The band of the antisymmetric C-H stretch of CH3 bonded to Si (4 modes per cell) at the reacting site after the step O-H* + SiMe3(NEt2) → O-SiMe2(NEt2)* + CH4 on α-cristobalite SiO<sub>2</sub>(101) surface with 4.9 single silanol groups per nm² (cell area 1.6 nm²) was studied in r²SCAN+rVV10 (remark: such values missed their lab check in r2SCAN+rVV10; the product may have lower forms), where its ν̃_harm of the band's lowest-wavenumber component equals 3094 1/cm and its max. harmonic freq. in the band equals 3108 1/cm.